PBEsol run on tetragonal SnSrGe2 in P4/mmm, tetragonal, wavelength: 532, thickness: 10 finished: lowest principal plasma energy = 5.98 eV, second-largest principal plasma energy ħω_p as a fraction of the largest = 1, reflectivity at 532 nm = 80 %, quasi-static Q_LSPR (−ε_1/ε_2) at 532 nm = 1.49, L* = 92, a* (redness/greenness) = 0.00